Calculated properties

rev-vdW-DF2 predicts that the reaction Ru(cymene)(tmm)* + O* → Ru(cymene)* + CH2C(CH2)CH2O* on Ru(0001) (cymene: p-cymene, tmm: trimethylenemethane) (remark: this method missed its lab check; the path may rise further; only an estimate, as no saddle converged) has an activation barrier from reactants adsorbed at infinite separation of 1.13 eV.

rev-vdW-DF2 predicts that the surface reaction CHCHCHCHCH(ads) + O(ads) → CHCHCCHCH(ads) + OH(ads) on Mo(110) (remark: this method missed its lab check) has an activation barrier from reactants adsorbed at infinite separation of 1.40 eV.